DFT results

- Ru (space group P63/mmc, no. 194), ordered substitutional alloy with Pd occupying 1/16 of the Ru sites, neutral Ru15Pd supercell, space group P-6m2: r2SCAN (remark: good to about 1 Å³) volume change per Pd atom (from the pure host) 1.2 Å³